Simulation summary

r2SCAN+rVV10 gives a self-trapped electron in K2Au2SnS4 (space group P-1) an energy gain upon self-trapping of 0.16 eV, a level depth from the CBM (E_CBM − E) of 0.88 eV and a distortion energy E_dist of 0.72 eV.
r2SCAN gives a self-trapped electron in GaInO3 (space group R-3) (remark: no self-trapped carrier was found) an energy gain upon self-trapping of 0.00 eV.
r2SCAN gives a self-trapped electron in RbSbBrF3 (space group P-1) an energy gain upon self-trapping of 1.51 eV, a level depth from the CBM (E_CBM − E) of 3.63 eV and a distortion energy E_dist of 2.12 eV.
r2SCAN+rVV10 predicts that a self-trapped hole in CsLiHgS2 (space group Cmme) has an energy gain upon self-trapping of 0.19 eV, a height of the level above the top of the valence band of 1.16 eV and a distortion energy E_dist of 0.97 eV.
r2SCAN+rVV10 predicts that a self-trapped electron in VTl3Se4 (space group I-43m) (remark: no self-trapped carrier was found) has an energy gain upon self-trapping of 0.00 eV.
r2SCAN gives a self-trapped hole in Ga5Sc3O12 (space group Ia-3d) an energy gain upon self-trapping of 0.66 eV, a height of the level above the top of the valence band of 2.39 eV and a distortion energy E_dist of 1.73 eV.
r2SCAN gives a self-trapped hole in phenacite-type germanium nitride an energy gain upon self-trapping of 0.29 eV, a height of the level above the top of the valence band of 0.90 eV and a distortion energy E_dist of 0.61 eV.
r2SCAN predicts that a self-trapped electron in Cd2GeP4 (space group Pnma) (remark: no self-trapped carrier was found) has an energy gain upon self-trapping of 0.00 eV.
r2SCAN gives a self-trapped electron in SrAs2O6 (space group P-31m) an energy gain upon self-trapping of 0.39 eV, a level depth from the CBM (E_CBM − E) of 2.08 eV, a distortion energy E_dist of 1.69 eV and an activation energy for hopping of 0.39 eV.
r2SCAN gives a self-trapped hole in pyrochlore thulium titanate an energy gain upon self-trapping of 0.43 eV, a height of the level above the top of the valence band of 1.56 eV and a distortion energy E_dist of 1.13 eV.
r2SCAN predicts that a self-trapped electron in Th2NaK3O6 (space group C2/c) (remark: no self-trapped carrier was found) has an energy gain upon self-trapping of 0.00 eV.
r2SCAN+rVV10 gives a self-trapped hole in Bi2WO10Te2 (space group C2/c) an energy gain upon self-trapping of 0.14 eV, a height of the level above the top of the valence band of 1.26 eV and a distortion energy E_dist of 1.12 eV.